Computed values

compound, system, functional, remark, result
amorphous HfO2 with an OH coverage of 6.7 nm⁻², "etch step *Hf + *OH + HF(g) + H2O(g) → *Hf-F + H2O(g) + H2O(g) (HF turning OH into H2O, with H2O as the proton's relay), 1.19 nm² cell", r²SCAN+rVV10, not checked against measurements; a better way to the gas may need less; one patch of a glass that a learned potential made, total desorption energy of both volatile products 1.27 eV
aqueous oxidation of the Si-Si bond of Si(OH)3-SiH2BH3⁻ (a cluster model of boron-doped silicon) by H2O2, "3 further explicit waters, etchant at 1 mol/L, multistep oxidation", PBE0-D3(BJ)/SMD//B3LYP-D4, this method missed its lab check, "ΔG of the reactant complex vs. separated reactants (25 °C) 13.2 kJ mol⁻¹; ΔG‡(TS1) relative to separated reactants (Si–O formation + 2 H transfers, 25 °C) 89.5 kJ mol⁻¹; relative Gibbs energy of the intermediate adduct (25 °C, separated reactants taken as zero) 90.5 kJ mol⁻¹; relative Gibbs energy of TS2 at 25 °C (forming Si–O, breaking Si–Si and O–O, 2 H transfers, separated reactants = 0) 108.9 kJ mol⁻¹; relative free energy of the product complex (PC) at 25 °C, with the sum of the isolated reactants set to zero -514.5 kJ mol⁻¹"
Rh(111) + adatom, "reaction Rh(hfac)2* + Hhfac(g) → Rh(hfac)3* + 0.5 H2(g) at the added Rh atom (originally bonded to 3 Rh), 1.55 nm² cell", RPBE//r²SCAN+rVV10, not checked against measurements; a state may be metastable; crowded by its periodic images; its electronic state is in doubt; r2SCAN+rVV10's magnetism here may be an artefact, ΔE_uptake of the ligand 0.97 eV
PhSH adsorbed on amorphous SiO2 with 4.1 OH per nm², "coverage 0.69 per nm², intact", r²SCAN+rVV10, "one small patch, and a learned potential made the glass; the surface is metastable, as it has a lower form", "min. d(H···S), H-bond with surface O-H as the donor 2.16 Å; maximum adsorption-induced S–C bond length change 0.012 Å"